Computed values

- SrY2Ag2Al7 [C2/m], neutral Y-on-Ag antisite, 36-atom cell: DFT-r2SCAN mean outward shift of the defect site's first shell of neighbours 0.137 Å, largest shift of a host atom 0.155 Å
- V5Mo7 [C2/m]: DFT-PBEsol (remark: without LO-TO splitting) top optical phonon 308 cm-1
- B27 YCu: DFT-PBEsol density of states within about 0.4 eV of the Fermi level 0.785 states/eV per atom
- MnAu2Al [P4/mmm]: r2SCAN-L (remark: not the ground state) density of states within about 0.4 eV of the Fermi level 0.455 states/eV per atom, spin polarisation near the Fermi level -32.93 %, largest spin moment on one atom 3.974 μB
- CoNi2, (001) slab, parent-cubic {111} orientation, thickness of about 12 Å, with replacement of the outermost nickel by platinum: DFT-PBEsol net moment 0.89 μB/atom
- beta-SiC, Mg incorporated on the Si sublattice (MgSi), 1-in-27 replacement: DFT-PBEsol theoretical widest gap near the Fermi level 0.706 eV, theoretical gap between filled and empty levels 0.000 eV; vs measured: undoped SiC (3C, F-43m): band gap 2.2 eV (298 K)
- GaAl3As2Sb2 [P-4m2], neutral Sb vacancy, 32-atom cell: DFT-PBEsol (remark: doubtful) net spin moment of the cell 0.282 μB, largest spin moment on one atom 0.040 μB
- monoclinic SrB2S4 [#9], Cl incorporated on the S sublattice (ClS) (site 2 of 4), 1-in-24 replacement: DFT-HSE06 theoretical widest gap near the Fermi level 2.369 eV, theoretical gap between filled and empty levels 1.046 eV, net spin moment of the cell 1 μB, largest spin moment on one atom 0.257 μB
- Pt2NiCu2Al7 [Cm]: PET-OMat-S (machine-learned potential) energy of formation -0.47 eV/atom
- Nb2WSe6 [C2/m]: GFN1-xTB (tight binding) density of states within about 0.4 eV of the Fermi level 0.708 states/eV per atom
- monoclinic MgGaSnN3 [#9], neutral vacancy on the N sublattice (VN) (next to 2 Ga, 1 Mg and 1 Sn), calculated in a cell of 36 atoms: optB88-vdW theoretical widest gap near the Fermi level 1.976 eV, theoretical gap between filled and empty levels 0.000 eV
- tetragonal Au8Ge [#139], neutral Ge-on-Au antisite defect (GeAu) (next to 11 Au and 1 Ge), Ge-rich limit, 27-atom supercell: DFT-HSE06 (remark: doubtful: it includes the strain energy of another functional's geometry) defect formation energy 0.42 eV